DFT results

Within BEEF-vdW, NiTeY$_3$ in No. 11 is found to have a density of states within about 0.4 eV of the Fermi level of 0.939 states/eV per atom.